Computed values

When RuIr (#187) is calculated with GAM (remark: doubtful: it includes the strain energy of another functional's geometry), the formation energy is -0.01 eV per atom.
When Mn3FeB4 (#6) is calculated with r2SCAN+rVV10, the formation energy is -0.47 eV per atom.
We ran r2SCAN meta-GGA on BaSr2CaZr2Ti2O12 (#160) and found that its formation energy is -3.51 eV per atom.
We ran BEEF-vdW on VTe5 (Cmcm) (remark: doubtful: it includes the strain energy of another functional's geometry) and found that its formation energy is -0.10 eV per atom.
We ran r2SCAN meta-GGA on YSc2In2N5 (#160) and found that its formation energy is -1.24 eV per atom.
We ran r2SCAN+SOC on Ag5In2Sn (#47) and found that its formation energy is 0.02 eV per atom.
Measurements on Ga2S3 (Cc) find a formation enthalpy of -516.3 kJ/mol (298 K). We ran WC on monoclinic Ga2S3 and found that its formation energy is -0.79 eV per atom.
We ran r2SCAN meta-GGA on Si2C (#10) and found that its formation energy is 0.16 eV per atom.
When ordered Sn1.5Ge1.5Cl8 (#1) is calculated with rVV10, the formation energy is -1.03 eV per atom.
When Ba4ZnCuH12 (#65) is calculated with revTPSS (remark: doubtful: it includes the strain energy of another functional's geometry), the formation energy is -0.37 eV per atom.
We ran PET-OMat-S (machine-learned potential) on SrMg3C8 (#8) and found that its formation energy is 0.32 eV per atom.
We ran vdW-DF3-opt1 on a sheet of MoVS3Se (Cm) (1 layer) (remark: doubtful: it includes the strain energy of another functional's geometry) and found that its formation energy is -0.89 eV per atom.